Calculated properties

Crystal, System, Functional, Distance from Hf to its nearest bonded N neighbour [Å], Hf-N bond length (max) [Å], Interatomic distance of the Hf-O bond (adsorbate to substrate) [Å], Height h above the top non-H atom of the adsorbate-free slab [Å]
Ru(0001) slab with an ordered (2×2) overlayer of O adatoms in threefold hcp positions (¼ monolayer), "Hf atom (bonded to 4 N, and to O of the surface) of intact adsorbed Hf(NEtMe)4, 0.57 nm⁻² coverage", r2SCAN+rVV10, 2.03, 2.24, 2.10, 2.0